Calculations on V3Mo3Al [P-1] with HSE12 yield a near-Fermi-level density of states (DOS, window half-width ≈ 0.4 eV) of 0.500 states/eV per atom. With PET-OMAD-S (machine-learned potential), we obtain for a (100) slab of Sn-Hg-Bi compound Sn₂HgBi₂ [P1̄, #2] (13.2-Å-thick slab) a surface energy per unit area of 0.39 J/m2. With PBEsol, we obtain for a (101̄0) slab of yttrium tantalum nitride YTaN₂ [R3̄m, #166] (4.6-Å-thick slab) a work function of 3.61 eV. With PBEsol, we obtain for the sodium silver chloride Na₂AgCl₃ [Immm, #71] a ΔHf of -1.36 eV per atom. With r2SCAN+D4, we obtain for a two-dimensional structure of CeH₂P₂O₆ [P3̄m1, #164] (1 layer thick) an ionization energy of 7.04 eV. Calculations on Pb_Ga in Ga₂Si₂O₇ [C2/m, #12] (1 out of 8) with DD-r2SCANH yield a theoretical largest spacing between adjacent energy levels near the Fermi level of 3.039 eV, a theoretical gap between the highest occupied and lowest unoccupied levels of 2.573 eV, a cell spin magnetic moment of 1 Bohr magnetons and a maximum atom-resolved spin moment of 0.240 Bohr magnetons. Calculations on the niobium telluride Nb₅Te₄ [I4/m, #87] with MACE-MPA-0 (machine-learned potential) yield a G_Hill of 36.45 GPa, a modulus of elasticity (Hill average) of 97.02 GPa, an elastic stiffness constant C11 of 130.6 GPa, an elastic stiffness constant C12 of 109.4 GPa, an elastic stiffness constant C13 of 61.84 GPa and an elastic stiffness constant C33 of 139.2 GPa. With r2SCAN, we obtain for N_O (site 3 of 3) in sodium tellurite [P2₁/c, #14] (1 out of 24) a cell spin magnetic moment of 1 Bohr magnetons and a maximum atom-resolved spin moment of 0.660 Bohr magnetons.